Simulation summary

PBEsol predicts that Nb2PtRh5 in Fmm2 (closely spaced dopants) (remark: doubtful: the average over energy may be far from the value at the Fermi level itself, and can even change the other way) has a near-Fermi-level density of states (DOS, window half-width ≈ 0.4 eV) of 0.586 states/eV per atom.